According to r²SCAN, the Ga_Si-Fe_i complex in silicon-I (M_tot = 4 μ_B at q = +1, M_tot = 3 μ_B at q = 0) (remark: such values missed their lab check) has a Franck–Condon energy EFC in final charge state +1, from the ground-state geometry of initial charge state 0 of 0.06 eV, a S (q = +1, from the q = 0 geometry) of 3.4, an effective vibrational energy ħΩ of the charge +1 state along the +1/0 configuration coordinate of 17 meV, a Franck–Condon energy EFC in final charge state 0, from the ground-state geometry of initial charge state +1 of 0.07 eV, a S (q = 0, from the q = +1 geometry) of 3.9 and an effective vibrational energy ħΩ of the charge 0 state along the +1/0 configuration coordinate of 18 meV.
According to GGA-PBEsol, one Al adatom on strained Cu(110) (εxx = εyy = +1.5%) (remark: the same calculation in r2SCAN+rVV10 missed its lab check on metal adatoms) has an adatom adsorption energy, E_ads = E(slab+atom) − E(slab) − E(atom) of -4.162 eV.
At the r²SCAN ΔSCF on r²SCAN+rVV10 geometries level, a C atom (in a molecule with no bond to the surface; bonded to 2 H, N and C; one of 2 alike) of intact adsorbed ethylenediamine on α-cristobalite SiO2(101) with 4.9 single silanols per nm² (coverage 0.61 per nm²) (remark: not checked against measurements) shows a core-level C 1s binding-energy shift (relative to C bonded to 2 H, N and C in gaseous ethylenediamine) of 0.54 eV, an initial-state part of the C 1s shift (relative to C bonded to 2 H, N and C in gaseous ethylenediamine) of 1.23 eV and a final-state (screening) part of the C 1s shift (relative to C bonded to 2 H, N and C in gaseous ethylenediamine) of -0.69 eV.
At the DD-r²SCAN level, the Be_Al-Be_Al complex in w-aluminum nitride (minimum-energy configuration at every charge state) (remark: not checked against measurements) shows a defect relaxation volume in charge state -1 at EF = E_VBM of -5.6 Å^3, a trace of the relaxation volume tensor for q = -1, EF at the CBM of -12.6 Å^3, a formation energy shift per percent of tensile biaxial (001) strain, q = -1, at EF = EV of 60 meV/%, a rate of change of the formation energy with uniaxial-stress tensile strain along [100], q = -1, Fermi energy at the valence band edge, lowest value over orientations of 21 meV/% and a max ∂E_form/∂ε for [100] uniaxial stress, tension positive, maximum taken over orientations, charge state q = -1, εF = VBM of 22 meV/%.
At the HSE06 level, the C_O-Mg_Hf complex in ordered Hf0.5Zr0.5O2 [Pc] (polar orthorhombic phase, Hf and Zr in alternate (001) planes, charge -1, spin 1/2, on the O site with 2 Hf and 1 Zr at a mean 2.11 Å, about C1 symmetry, nucleus: Zr with 7 O at 2.02 to 2.28 Å and 1 C at 2.54 Å, 2.54 Å from the atom with the most spin) (remark: the isotropic part is numerically unsure by about 3 MHz; the isotropic part lacks core polarization) shows a ⁹¹Zr principal hyperfine coupling constant of smallest magnitude of 5.42 MHz, a ⁹¹Zr hyperfine interaction tensor eigenvalue of second-largest magnitude of 8.85 MHz and a ⁹¹Zr hyperfine interaction tensor eigenvalue of greatest magnitude of 10.5 MHz.
At the r²SCAN level, an O atom (bonded to 2 In and 1 Ga; 2.71 Å from the defect) at an O vacancy holding one H (charge -1; as H on metal; the missing O was bonded to 2 In and 2 Ga; nearest metals Ga at 1.6 Å, In at 2.1 Å, Ga at 2.2 Å, In at 2.8 Å and Zn at 3.4 Å) in a-InGaZnO (In:Ga:Zn = 3:2:1) (remark: not checked against measurements; a learned potential made the glass; it may ionize in a larger cell; metals trap two of the electrons, and in HSE06 such forms are almost never as stable as charge +1; without the cell's charged background, about 0.2 eV higher per unit of positive charge; with the core hole its sign may differ) shows an initial-state O 1s core-level binding energy shift relative to the O average in the defect-free film of -0.12 eV and a defect-induced initial-state shift in the O 1s binding energy of the same atom of 0.09 eV.
According to r²SCAN, substitutional La replacing Hf at the monoclinic HfO2 (100) twin boundary (solute on the Hf sublattice 3.9 Å from the boundary plane, charge state -1, coverage one atom per 1.10 nm²) (remark: not checked against measurements; no finite-size charge correction) has an E_seg vs. substitutional solute in bulk HfO2 (E_seg < 0: segregation favored) of 0.00 eV.
According to LDA on r²SCAN+rVV10 geometries, a short-circuited RuAl(110)/Hf0.5Zr0.5O2(001)/RuAl(110) capacitor with a ferroelectric Pca2_1 film (8 cation planes thick, ordered alloy, CsCl-type RuAl strained to fit the film, abrupt single-domain model, polarization counted from cubic fluorite, with 1/2 O removed for each outermost cation at its top interface, polarized toward the top interface) (remark: not checked against measurements) has a top-contact Schottky barrier for electrons minus that of the stoichiometric contact of -0.05 eV.